{"compound": "bare Rh(111)", "system": "C atom (in CH2O; bonded to 2 H and O, and to Rh of the surface) of the adsorbed product of the step OMe* → H2C=O* + H* (earlier: OMe is adsorbed alone), coverage 1.01 per nm²", "method": "r²SCAN ΔSCF on r²SCAN+rVV10 geometries", "remark": "not checked against measurements; the product may have lower forms", "core-level C 1s binding-energy shift (relative to C bonded to 3 H and O in gaseous MeOH, after adding the adsorbate-free surface's work function) [eV]": -2.94, "initial-state part of the C 1s shift (relative to C bonded to 3 H and O in gaseous MeOH, after adding the adsorbate-free surface's work function) [eV]": 1.25, "final-state (screening) part of the C 1s shift (relative to C bonded to 3 H and O in gaseous MeOH, after adding the adsorbate-free surface's work function) [eV]": -4.19}
{"compound": "aminated monoclinic HfO2(001) (bridging NH2: 3.8 nm⁻², bridging OH: 3.8 nm⁻²)", "system": "C atom (bonded to 2 C and O) of intact adsorbed hexafluoroacetylacetone (enol), adsorbate coverage of 0.95 per nm²", "method": "PBEsol ΔSCF on r²SCAN+rVV10 geometries", "remark": "not checked against measurements; the surface is metastable, as it has a lower form; at best metastable, as a reacted form is lower; a bond of the surface opens", "ΔE_B(C 1s) vs. C bonded to O and 2 C in Hhfac(g) (heavy-neighbor distances 1.31, 1.36 and 1.52 Å) [eV]": -3.10}
{"compound": "bare (100) face of diamond, reconstructed 2×1 with symmetric dimers", "system": "C atom (in C2H3O2; bonded to 3 H and C) of reacted acetic acid (split into C2H3O2 (on C) and H (on C)), adsorbate coverage of 0.99 per nm²", "method": "HSE06 ΔSCF on r²SCAN+rVV10 geometries", "remark": "not checked against measurements; other products may be lower", "ΔBE(C 1s) vs. C bonded to 3 H and C in AcOH(g) [eV]": -1.26}
{"compound": "4H-SiC", "system": "P(Si)–Ti(Si) complex, 4H polytype, charge +1, on the Si site with 4 C at 1.88 to 1.89 Å, atom: C with 1 P at 1.78 Å, 2 Si at 1.90 Å and 1 Ti at 2.05 Å, 1.8 Å from the defect", "method": "r²SCAN ΔSCF", "remark": "such values missed their lab check", "carbon 1s core-electron binding energy minus its value at the same site in the defect-free lattice [eV]": 0.58, "C 1s core-level binding energy shift relative to the average over C sites in the perfect crystal [eV]": 0.56, "initial-state term of ΔE_B(C 1s) (defective minus perfect crystal, same site) [eV]": 0.73, "screening contribution to the C 1s binding-energy shift with respect to the corresponding site in the pristine crystal [eV]": -0.15}
{"compound": "low-cristobalite SiO2 (101) facet terminated by single silanols at 4.9/nm²", "system": "C atom (in C8H12Ir; bonded to H, 2 C and Ir; one of 4 alike) of the adsorbed product of the step O-H* + Ir(EtCp)(cod) → O-Ir(cod)* + EtCpH (cod = 1,5-cyclooctadiene), adsorbate coverage of 0.61 per nm²", "method": "PBEsol ΔSCF on r²SCAN+rVV10 geometries", "remark": "not checked against measurements; the product may have lower forms", "core-level C 1s binding-energy shift (relative to C bonded to H, 2 C and Ir in gaseous Ir(EtCp)(cod), C-C 1.42 to 1.44 Å, C-Ir 2.28 Å) [eV]": -0.03}
{"compound": "hydroxylated anatase TiO2(001), with 4.7 terminal OH per nm²", "system": "C atom (in C6H15O3Ti; bonded to 3 H and C; one of 4 alike) of the adsorbed product of the step O-Ti(OiPr)3* + H2O → O-Ti(OH)(OiPr)2* + iPrOH (earlier: Ti(OiPr)4 binds at O-H and loses OiPr as iPrOH), coverage 0.78 per nm²", "method": "PBEsol ΔSCF on r²SCAN+rVV10 geometries", "remark": "not checked against measurements; the real surface's full reconstruction is left out; the product may have lower forms", "core-level C 1s binding-energy shift (relative to C bonded to 3 H and C in gaseous Ti(OiPr)4) [eV]": -0.21}
{"compound": "gaseous difluoromethane (CH2F2)", "system": "C atom (bonded to 2 H and 2 F), gas phase, single molecule", "method": "CCSD(T) with a fixed core hole on r²SCAN+rVV10 geometries", "C 1s binding energy shift relative to C bonded to 4 H in gas-phase CH4 [eV]": 5.53}
{"compound": "pristine Ru(0001)", "system": "C atom (bonded to 3 H and C, and to Ru of the surface) of intact adsorbed Hf(MeCp)2Me(OMe), adsorbate coverage of 0.63 per nm²", "method": "PBEsol ΔSCF on r²SCAN+rVV10 geometries", "remark": "not checked against measurements; partly dissociated, with a bond stretched by over 18%; at best metastable, as a reacted form is lower", "core-level C 1s binding-energy shift (relative to C bonded to 3 H and C in gaseous Hf(MeCp)2Me(OMe), 1.50 Å from its heavy neighbour, after adding the adsorbate-free surface's work function) [eV]": -1.03}
{"compound": "clean (10-10)-oriented AlN surface", "system": "C atom (in C9H17HfN2; bonded to 3 H and N; 2.5 Å above the adsorbate-free surface's top heavy atom; one of 2 alike) of reacted HfCp(NMe2)3 (split into C9H17HfN2 (on Al and N) and C2H6N (on Al)), adsorbate coverage of 0.59 per nm²", "method": "r²SCAN ΔSCF on r²SCAN+rVV10 geometries", "remark": "not checked against measurements; other products may be lower", "XPS C 1s chemical shift referenced to C bonded to 3 H and one N in gaseous tris(dimethylamido)cyclopentadienylhafnium [eV]": -0.07, "initial-state component of the C 1s chemical shift with respect to C with one N and 3 H neighbours in cyclopentadienyl tris(dimethylamino)hafnium vapour [eV]": 1.15, "final-state (relaxation) contribution to the C 1s binding-energy shift vs C bound to 3 H and one N in gaseous CpHf(NMe2)3 [eV]": -1.22}
{"compound": "clean α-Al2O3(1-102) surface", "system": "C atom (in C2H5S; bonded to 3 H and C) of reacted EtSH (split into C2H5S (on Al) and H (on O)), adsorbate coverage of 0.82 per nm²", "method": "PBEsol ΔSCF on r²SCAN+rVV10 geometries", "remark": "not checked against measurements; other products may be lower", "C 1s core-level shift (CLS) with respect to carbon bonded to 3 H and one C in the free ethanethiol molecule [eV]": -0.94}
{"compound": "bare monoclinic ZrO2(-111)", "system": "C atom (bonded to 3 H and C; one of 2 alike) of intact adsorbed AlMe2(OiPr), coverage 0.75 per nm²", "method": "r²SCAN ΔSCF on r²SCAN+rVV10 geometries", "remark": "not checked against measurements", "chemical shift of the C 1s binding energy against C with 3 H and one C as neighbours in the free AlMe2(OiPr) molecule [eV]": -0.54, "initial-state part of the C 1s shift (relative to C bonded to 3 H and C in gaseous AlMe2(OiPr)) [eV]": 0.58, "final-state effect on the C 1s binding-energy shift with respect to C bonded to 3 H and C in gaseous dimethylaluminum isopropoxide [eV]": -1.12}
{"compound": "clean β-Ga2O3(010) slab", "system": "C atom (bonded to 3 H and O) of intact adsorbed MeOH, adsorbate coverage of 0.73 per nm²", "method": "PBEsol ΔSCF on r²SCAN+rVV10 geometries", "remark": "not checked against measurements; the surface is metastable, as it has a lower form", "C 1s core-level shift (CLS) with respect to carbon bonded to 3 H and one O in the free methanol molecule [eV]": 0.03}